| crystal | case | theory | remark | result |
|---|---|---|---|---|
| bare Cu(111) | reaction [C2H3O2]* + HfI4 → I* + [C2H3O2]HfI3* at a full inhibitor layer of acetic acid (bound by AcOH → C2H3O2* + ½ H2; 6.7 per nm²), less one molecule per cell,, 1.48 nm² cell, gas at 10 Pa | transition-state theory on optB88-vdW//r2SCAN+rVV10 | not checked against measurements; from a constrained structure, not a true saddle; the top may be a constrained point on the way into the layer; with estimated vibrations | log10 of the rate constant of the reaction from the adsorbed state in s⁻¹ (250 °C) 4.8 |
| amorphous HfO2 with 6.7 OH per nm² | reaction O-H* + HfCp(OMe)3 → O-Hf(C5H5)(OMe)2* + MeOH (HfCp(OMe)3 = (cyclopentadienyl)trimethoxohafnium) at a full inhibitor layer of aniline (bound by aniline + OH* → C6H6N* + H2O; 4.2 per nm²), 1.19 nm² cell, gas at 10 Pa | transition-state theory on HSE06-D3(BJ)//r2SCAN+rVV10 | not checked against measurements; a surface atom is drawn up, over an unknown barrier; an unconfirmed saddle; one patch of a glass that a learned potential made; with estimated vibrations | log10 of the rate constant of the reaction from the adsorbed state in s⁻¹ (250 °C) -15.8 |
| hydroxylated (0001) surface of hexagonal La2O3 with 10.0 OH groups per nm² | reaction Ru(EtCp)2 → Ru(EtCp)* + EtCp* (Ru(EtCp)2 = bis(ethylcyclopentadienyl)ruthenium), 1.20 nm² cell, gas at 10 Pa | transition-state theory on HSE06-D3(BJ)//r2SCAN+rVV10 | r2SCAN+rVV10 missed its lab check on sticking probabilities; crowded by its periodic images; the saddle covers only part of the step; the slab has a lower form; the surface has many forms, and lower ones may exist; with estimated vibrations | log10 of the rate constant of the reaction from the adsorbed state in s⁻¹ (250 °C) -15.9 |
| α-cristobalite SiO2(101) with 4.9 Si-H per nm² | reaction Si-H* + Ru(PhEt)(Et-chd) → Si-Ru(PhEt)(Et-chd·H)* (Ru(PhEt)(Et-chd) = (1-ethyl-1,4-cyclohexadiene)(ethylbenzene)ruthenium), 1.63 nm² cell, gas at 10 Pa | transition-state theory on ωB97M-V//r2SCAN+rVV10 | r2SCAN+rVV10 missed its lab check on sticking probabilities; a lower path may exist; with estimated vibrations | log10 of the rate constant of the reaction from the adsorbed state in s⁻¹ (250 °C) -4.7 |
| Si(100)-(2×1), with one H on each dimer atom, carrying the product of Si-H* + Ru(cymene)(chd) → Si-Ru(cymene)(chd·H)* | reaction Ru(cymene)(chd·H)* + H2 → Ru(chd·H)(H2)* + cymene (with further changes of bonds), 1.18 nm² cell, gas at 10 Pa | transition-state theory on ωB97M-V//r2SCAN+rVV10 | not checked against measurements; a lower path may exist; the precursor's own reaction is doubtful; with estimated vibrations | log10 of the rate constant of the reaction from the adsorbed state in s⁻¹ (250 °C) -2.2 |
| clean (0001) surface of ruthenium | reaction Hf(MeCp)2Me2 → Hf(MeCp)Me2* + MeCp* (Hf(MeCp)2Me2 = dimethylbis(methylcyclopentadienyl)hafnium) at a full inhibitor layer of aniline (bound by aniline → C6H6N* + ½ H2; 1.9 per nm²), 1.57 nm² cell, gas at 10 Pa | transition-state theory on optB88-vdW//r2SCAN+rVV10 | not checked against measurements; from a constrained structure, not a true saddle; other bonds change too; with estimated vibrations | log10 of the rate constant of the reaction from the adsorbed state in s⁻¹ (250 °C) -1.0 |
| bare W(110) | reaction HfCp(NMe2)3 → C11H22HfN3* + H* (by C-H scission; HfCp(NMe2)3 = (cyclopentadienyl)tris(dimethylamido)hafnium) at a full inhibitor layer of butyl(dimethylamino)dimethylsilane (bound by SiMe2(nBu)(NMe2) → SiC8H20N* + ½ H2; 2.0 per nm²), less one molecule per cell,, 1.48 nm² cell, gas at 10 Pa | transition-state theory on rev-vdW-DF2//r2SCAN+rVV10 | not checked against measurements; from a constrained structure, not a true saddle; the top may be a constrained point on the way into the layer; with estimated vibrations | log10 of the rate constant of the reaction from the adsorbed state in s⁻¹ (250 °C) 8.5; log10 of the reverse rate constant in s⁻¹ (250 °C) 1.7 |
| clean (110) surface of molybdenum | reaction Ru(tmm)(CO)3 → Ru(tmm)(CO)2* + CO* (Ru(tmm)(CO)3 = tricarbonyl(trimethylenemethane)ruthenium) at a full inhibitor layer of butanal (bound by butanal → C4H7O* + ½ H2; 5.9 per nm²), less one molecule per cell,, 1.54 nm² cell, gas at 10 Pa | transition-state theory on optB88-vdW//r2SCAN+rVV10 | not checked against measurements; from a constrained structure, not a true saddle; the inhibitors move aside, over an unknown barrier; the top may be a constrained point on the way into the layer; the top may be too high; with estimated vibrations | log10 of the rate constant of the reaction from the adsorbed state in s⁻¹ (250 °C) -7.3 |